Computed values

| Formula | Space group | System | Method | Remark | ΔE_sub [eV] |
|---|---|---|---|---|---|
| BaMgAl3 | I-4m2 | Li substituting for Mg, substituted fraction x = 1/9 | r²SCAN | - | 0.2 |
| TaIr | Pmma | Pb substituting for Ir (site 2 of 2), substituted fraction x = 1/12 | r²SCAN | - | 3.1 |
| Ta3RhCo8 | P2/m | Sc substituting for Ta (next to 12 Co), substituted fraction x = 1/6 | PET-OMat-S (machine-learned potential) | - | 0.6 |
| TaW2MoP4 | P3m1 | Sb substituting for P (next to 3 Mo and 3 W), substituted fraction x = 1/16 | DFT-LDA | doubtful: it includes the strain energy of another functional's geometry | 2.9 |